DFT results

Within PBE0-D3(BJ), gaseous OsO2 is found to have a r(Os-O) between the central atom and the ligand of 1.676 Å, an intrinsic atomic orbital (IAO) charge of the central Os atom of 1.17 e and a q(Os) of the central atom from Bader analysis of 1.52 e.
Within ωB97X-D3(BJ), gaseous OsO2F2 (name: difluorodioxoosmium) is found to have a center-to-ligand Os-O separation of 1.665 Å, a center-to-ligand Os-F separation of 1.871 Å, a F–Os–F valence angle of 79 °, a ∠F–Os–O of 112 ° and an O–Os–O valence angle of 121 °.